Calculations on the reaction [C6H6N]* + Ru(cymene)(chd) → [C6H6N]Ru(cymene)* + chd (Ru(cymene)(chd) = (1,3-cyclohexadiene)(p-cymene)ruthenium) at a full inhibitor layer of aniline (bound by aniline → C6H6N* + ½ H2; 4.5 per nm²), less one molecule per cell, on bare TiN(100) (1.78 nm² cell) with optB88-vdW//r²SCAN+rVV10 (remark: not checked against measurements; a spectator ligand has slipped on or left its metal; an unconfirmed saddle; its electronic state is in doubt) yield a reaction barrier from the adsorbed state of 2.65 eV.